First-principles data

compound  symmetry  case  theory  calculated band gap [eV]
CaZn3SeTeS2  Pmm2  -  r2SCAN meta-GGA  1.53
tetragonal NiGe2  I4/mcm  -  WC  0.00
Mg2WCu3  P4/mmm  -  HSE06 hybrid DFT  0.00
monoclinic ordered Sr0.5Ca0.5SbN  Pm  -  r2SCAN meta-GGA  0.00
rhombohedral RbOsF6  R-3  -  r2SCANh  3.26
GaAl3Sb4  I-42m  -  HSE06@PBE  1.37
SiCl3  R-3  at 8 GPa  DFT-LDA  3.84
rhombohedral CdPb3Se3Te  R3m  -  mTASK  2.11
tetragonal HfWGe2Si2  P4mm  at the lattice parameters of NbWGe2Si2  HSE06 hybrid DFT  0.00
trigonal ordered Sc0.25Al0.75N  P3m1  (0001) biaxial strain, ε = -0.5%  DFT-LDA  2.94
orthorhombic BeCd2Te3  Cmc2_1  -  r2SCAN meta-GGA  1.91
triclinic BeInAlTeSe3  P1  -  PBE0  2.76